Computed values

At the PET-OMat-S (machine-learned potential) level, intermetallic Ni2AuCuIn8 (space group P422) shows a lowest optical phonon at the zone centre (negative if imaginary) of 46.72 cm⁻¹. According to r²SCAN, Ge4SeTe3 (space group Pm) (remark: doubtful: it includes the strain energy of another functional's geometry) has an energy of formation of -0.06 eV per atom.